Calculated properties

When the band of the symmetric C-H stretch of CH2 bonded to C and O (one mode per cell) at the reacting site after the step O-H* + SiMe3(OEt) → O-SiMe2(OEt)* + CH4 on α-cristobalite SiO<sub>2</sub>(101) with a single-silanol density of 4.9 nm⁻² (1.6 nm² supercell) is calculated with rev-vdW-DF2 (remark: the product may have lower forms), the mean bond length ⟨r⟩ of the stretching bonds is 1.105 Å.